DFT results

Within r²SCAN+rVV10, goethite (FeO2H) is found to have a shear modulus of 69 GPa and a Young's modulus of 176 GPa.

PtLi2O2 [Immm] (spin-paired calculation) was studied in DFT (r2SCAN), where its shear modulus equals 48 GPa and its Young's modulus equals 124 GPa.

Within DFT (r2SCAN), PdBi2 [I4/mmm] is found to have a shear modulus of 13 GPa and a Young's modulus of 37 GPa.

Within DFT (r2SCAN), PdLuAs [P-62m] is found to have a shear modulus of 51.4 GPa and a Young's modulus of 135 GPa.

V6ReGe [Pm-3] was studied in DFT (r2SCAN), where its shear modulus equals 91 GPa and its Young's modulus equals 241 GPa.

EuBe2P2 [P-3m1] was studied in DFT (r2SCAN), where its shear modulus equals 60.6 GPa and its Young's modulus equals 146 GPa.

Within r²SCAN+rVV10, TlRbSe [Pnma] is found to have a shear modulus of 8 GPa and a Young's modulus of 20 GPa.

Within DFT (PBE), NiPrGe [I41md] is found to have a shear modulus of 35 GPa and a Young's modulus of 93 GPa.

ScCu5Se4 [I-4] was studied in r²SCAN+rVV10, where its shear modulus equals 25 GPa and its Young's modulus equals 66 GPa.

Within DFT (r2SCAN), Li3AlN2 [Ibam] is found to have a shear modulus of 75 GPa and a Young's modulus of 178 GPa.

Within r²SCAN+rVV10, TlAgPo [Pnma] is found to have a shear modulus of 10 GPa and a Young's modulus of 28 GPa.

Within DFT (r2SCAN), In2NiCa [Cmcm] is found to have a shear modulus of 35 GPa and a Young's modulus of 88 GPa.

Within r²SCAN+rVV10, NbKrBr5 [P-1] is found to have a shear modulus of 5 GPa and a Young's modulus of 14 GPa.

Th5Gd2Ba3As10 [R-3m] was studied in r²SCAN+rVV10, where its shear modulus equals 44 GPa and its Young's modulus equals 110 GPa.

GaAuCa [Pnma] was studied in DFT (r2SCAN), where its shear modulus equals 29.6 GPa and its Young's modulus equals 78 GPa.

ZnYCsTe2S [Cmcm] was studied in DFT (r2SCAN), where its shear modulus equals 13 GPa and its Young's modulus equals 33 GPa.

Hg4PtNi [P4/mmm] was studied in DFT (r2SCAN), where its shear modulus equals 29 GPa and its Young's modulus equals 79 GPa.

InCsP2 [P21] was studied in r²SCAN+rVV10, where its shear modulus equals 15 GPa and its Young's modulus equals 38 GPa.

Within r²SCAN+rVV10, HgPbCs2Cl6 [P21/m] is found to have a shear modulus of 9 GPa and a Young's modulus of 23 GPa.

Within DFT (PBE), Ti5B6H6 [P-6m2] is found to have a shear modulus of 149 GPa and a Young's modulus of 352 GPa.

Within r²SCAN+rVV10, PtLaSb [P63mc] is found to have a shear modulus of 37 GPa and a Young's modulus of 100 GPa.

Au3AgY2Lu2 [I-4m2] was studied in DFT (r2SCAN), where its shear modulus equals 31 GPa and its Young's modulus equals 84 GPa.

PbF4 [I41/amd] was studied in r²SCAN+rVV10, where its shear modulus equals 31 GPa and its Young's modulus equals 82 GPa.

Within DFT (r2SCAN), Fe2CaP2 [I4/mmm] is found to have a shear modulus of 40 GPa and a Young's modulus of 99 GPa.